Compound  System  Theory  Remark  Result
clean h-La2O3(0001) surface  Cl atom (bonded to 2 La of the surface) of reacted SiHCl3 (split into Cl2HSi (on La and O) and Cl (on La)), coverage 0.83 per nm²  HSE06 ΔSCF on r²SCAN+rVV10 geometries  not checked against measurements; other products may be lower; a little less sure, as it converged slowly  Cl 2p3/2 BE shift (reference: Cl attached to Si in SiHCl3 vapor) -4.19 eV
bare α-Al2O3(0001)  Cl atom (bonded to Al, and to Al of the surface; one of 2 alike) of intact adsorbed AlMeCl2, coverage 0.73 per nm²  r²SCAN ΔSCF on r²SCAN+rVV10 geometries  not checked against measurements  core-level Cl 2p3/2 binding-energy shift (relative to Cl bonded to Al in gaseous AlMeCl2) -0.96 eV; initial-state part of the Cl 2p3/2 shift (relative to Cl bonded to Al in gaseous AlMeCl2) 0.13 eV; final-state (screening) part of the Cl 2p3/2 shift (relative to Cl bonded to Al in gaseous AlMeCl2) -1.09 eV
bare Rh(111)  Cl atom (bonded to W) of intact adsorbed WOCl4, coverage 1.01 per nm²  r²SCAN ΔSCF on r²SCAN+rVV10 geometries  not checked against measurements; partly dissociated, with a bond stretched by over 18%; at best metastable, as a reacted form is lower; a charge-transfer final state, so the main line may lie higher  Cl 2p3/2 binding energy shift relative to Cl bonded to W in gas-phase WOCl4 (work function of the adsorbate-free surface added) -2.88 eV; electronic relaxation part of the work-function-corrected chlorine 2p3/2 XPS shift vs. Cl attached to W in WOCl4 vapour (Φ of the adsorbate-free surface added) -2.01 eV
bare Ir(111)  Cl atom (bonded to P; one of 3 alike) of intact adsorbed PCl3, coverage 0.98 per nm²  RPBE ΔSCF on r²SCAN+rVV10 geometries  not checked against measurements; at best metastable, as a reacted form is lower  Cl 2p3/2 binding energy shift relative to Cl bonded to P in gas-phase PCl3 (work function of the adsorbate-free surface added) -1.78 eV
clean Mo(110)  Cl atom (bonded to W, and to 2 Mo of the surface) of intact adsorbed WOCl4, coverage 0.89 per nm²  RPBE ΔSCF on r²SCAN+rVV10 geometries  not checked against measurements; partly dissociated, with a bond stretched by over 18%; at best metastable, as a reacted form is lower  Cl 2p3/2 binding energy shift relative to Cl bonded to W in gas-phase WOCl4 (work function of the adsorbate-free surface added) -2.31 eV
α-cristobalite SiO2(101) surface with 4.9 single silanol groups per nm²  Cl atom (in Cl3HTa; bonded to Ta; Cl-Ta 2.25 Å) of the adsorbed product of the step O-TaCl4* + SiH4 → O-TaHCl3* + SiH3Cl (earlier: TaCl5 binds at O-H and loses Cl as HCl), coverage 0.61 per nm²  r²SCAN ΔSCF on r²SCAN+rVV10 geometries  not checked against measurements; the product may have lower forms  Cl 2p3/2 core-level shift vs. the mean of the 5 Cl atoms bonded to Ta in gas-phase TaCl5 -0.28 eV; Cl 2p3/2 initial-state CLS relative to the Cl bonded to Ta in the free TaCl5 molecule, mean of 5 such atoms 0.19 eV; final-state (screening) contribution to the Cl 2p3/2 binding-energy shift relative to Cl bonded to Ta in gaseous TaCl5, averaged over 5 such atoms -0.47 eV
bare (-111) surface of monoclinic ZrO2  Cl atom (bonded to Si, and to Zr of the surface; one of 2 alike) of intact adsorbed SiCl4, coverage 0.75 per nm²  PBEsol ΔSCF on r²SCAN+rVV10 geometries  not checked against measurements; at best metastable, as a reacted form is lower  Cl 2p3/2 BE shift (reference: Cl attached to Si in SiCl4 vapor) -2.42 eV
adsorbate-free (111) surface of CoSi2 with Si/Co/Si as its top three atomic layers  Cl atom (bonded to W, and to Si of the surface; one of 2 alike) of intact adsorbed WOCl4, coverage 0.91 per nm²  PBEsol ΔSCF on r²SCAN+rVV10 geometries  not checked against measurements; partly dissociated, with a bond stretched by over 18%; at best metastable, as a reacted form is lower  Cl 2p3/2 binding energy shift relative to Cl bonded to W in gas-phase WOCl4 (work function of the adsorbate-free surface added) -2.04 eV